Computed values

RPBE gives ZrSiC2 (P3m1, #156) a calculated lowest direct bandgap of 0.780 eV.